DFT results

Compound  System  Functional  Remark  Relative energy (polar phase taken as zero) [meV per 10-atom cell]
CuInP2S6-type monolayer of CuBiP2Se6  in a form with the mobile ion in the middle plane, moved towards the phosphorus, on the polar form's lattice  r2SCAN  not checked against measurements  129.29